Computed values

| Formula | System | Functional | Remark | Work function of the uncoated surface [eV] |
|---|---|---|---|---|
| bare Al(111) surface | ordered monolayer of the alkyne C14H26 (R-C≡CH → RCC* + ½ H2, R = dodecyl), 4.84 molecules/nm², 1 per cell | optB88-vdW on rev-vdW-DF2 geometries | not checked against measurements; noisy by about 0.05 eV | 4.26 |